First-principles data

* LaY4LuO9 [Cm, #8]: ωB97X calculated smallest valence-to-conduction band gap at the same k-point 10.80 eV
* Ag2HgSiSeTe3 [Cm, #8]: revPBE0 calculated smallest valence-to-conduction band gap at the same k-point 1.461 eV
* C10H6Se2 [P-1]: r2SCAN+D3(BJ) calculated smallest valence-to-conduction band gap at the same k-point 2.461 eV
* CeNiGe [P6_3/mmc, #194]: TASK threshold energy for strong absorption (10 per micrometer) 0.498 eV, reflectance R at λ = 589 nm 53.80 %, index of refraction at 589 nm 3.054, k at 589 nm 3.164, index of refraction at 193 nm 1.968, k at 193 nm 1.988